Computed values

transition-state theory on optB88-vdW//r²SCAN+rVV10 (no better than guessing on published processes) gives the initial uptake of bis(2,4-dimethylpentadienyl)ruthenium with no inhibitor on uncovered Ru(0001) compared with hydroxyl-covered monoclinic ZrO2(-111), bridging OH density 4.5 nm⁻² (precursor at 10 Pa) (remark: r2SCAN+rVV10 missed its lab check on sticking probabilities; first steps on ideal surfaces, not a film's selectivity; this approach missed its lab check on selectivity; uptake on Ru(0001) may be too high; uptake on ZrO2 may be too high) a decadic logarithm of the uptake rate ratio r(Ru(0001))/r(ZrO2) at 150 °C of 7.3, a decadic logarithm of the uptake rate ratio r(Ru(0001))/r(ZrO2) at 250 °C of 6.9 and a decadic logarithm of the uptake rate ratio r(Ru(0001))/r(ZrO2) at 350 °C of 6.7.